Formula; Case; Theory; Remark; Result
a free-standing (-111) film of 10 cation layers cut from monoclinic (P21/c) HfO2; bare; one-shot HSE06 on r2SCAN+rVV10 orbitals and geometries; not checked against measurements; "surface energy σ (mean of both faces) 1.12 J m-2; ΔE vs. bulk monoclinic (P21/c) 152.7 meV per cation"
free-standing (100) slab of polar orthorhombic (Pca21) ZrO2 with 4 cation layers; polar axis along c, 2 O per surface replaced by 2 F each, per 26 Å² cell; PBEsol on r2SCAN+rVV10 geometries; not checked against measurements; "surface energy σ (mean of both faces, relative to the crystal and free HF and H2O at 0 K) -1.03 J m-2; ΔE vs. bulk m-phase (P21/c) and free HF and H2O at 0 K -362.9 meV per cation; energy of the parent bulk crystal relative to the bulk monoclinic (P21/c) phase 52.3 meV per cation; total-energy change per oxygen atom of the bare film replaced by 2 F, with uptake of HF and release of H2O (exothermic if negative) -2.258 eV; absolute vacuum-level difference between the two surfaces 0.00 eV"